Simulation summary

1. BaAg2SeTe (P3m1): TASK hole mass (harmonic mean over directions) 0.369 m_e
2. SrAgAsO4 (Cmcm): DFT-PBEsol (remark: without LO-TO splitting) top optical phonon 801 cm⁻¹
3. ordered MoAs0.5P0.5 (Imm2): DFT-PBEsol energy of formation -0.48 eV per atom
4. ordered Cd0.2Zn0.8Te (Imm2): DFT-r2SCAN lowest optical phonon at the zone centre (negative if imaginary) 37.23 cm⁻¹, mean lattice thermal conductivity at 300 K 7.697 W/(m K), mean lattice thermal conductivity at 300 K with a single isotope of each element 7.888 W/(m K)
5. PtN2O2 (R-3m), +3% biaxial strain in the (0001) plane: PBEsol0 computed smallest direct gap 4.346 eV
6. ordered In0.2Al0.8N (R-3m): PET-OMat-S+D3(BJ) (machine-learned potential) lowest optical phonon at the zone centre (negative if imaginary) 118.6 cm⁻¹, mean lattice thermal conductivity at 300 K 16.80 W/(m K), lattice thermal conductivity across the c axis at 300 K 19.64 W/(m K), lattice thermal conductivity along the c axis at 300 K 11.11 W/(m K), mean lattice thermal conductivity at 300 K with a single isotope of each element 16.81 W/(m K)
7. B3N2P (Imm2): AM05 transverse speed of sound in a polycrystal 8.728 km/s, elastic Debye temperature 1449 K
8. Rb2Na2TiTe4 (C222): DFT-PBEsol (remark: doubtful) mean electronic relative permittivity 4.754, long-wavelength refractive index (mean over directions) 2.180